A-type La₂O₃, Y_La–Si_La center, charge 0, spin 1/2, about Cs symmetry | HSE06 (remark: this charge is never the stable one) | net spin on all the La atoms 0.42 electrons | net spin on all the O atoms 0.45 electrons | net spin on all the Si atoms 0.00 electrons | net spin on all the Y atoms 0.13 electrons